{"formula": "H interstitial in amorphous InGaZnO4 (cooling rate 3 K/ps)", "case": "model 1 (168 atoms/cell), Fermi level at E_C, reservoir ½H2", "xc": "r2SCAN", "remark": "a learned potential made the glass; not checked against measurements", "formation energy at the most stable site in charge state +1 [eV]": -1.20, "lowest formation energy over sites at charge -1, considering only hydride configurations at -1 [eV]": 0.99}